Computed values

With G0W0 with the Bethe-Salpeter equation (from r2SCAN), we obtain for Ca3Cd2O5 (space group C2/m) a lowest direct exciton energy (G0W0+BSE) of 4.13 eV and a calculated exciton binding energy included in the optical gap of 0.27 eV.